Simulation summary

At the SevenNet-0 (machine-learned potential) level, MoNbCrN₃ (Imm2) (remark: without LO-TO splitting) shows a highest optical phonon frequency at Γ of 549 cm^-1.

At the PBEsol level, L12 LaPd₃ (-2% isotropic strain within the (001) plane) (remark: without LO-TO splitting) shows a highest optical phonon frequency at Γ of 171 cm^-1.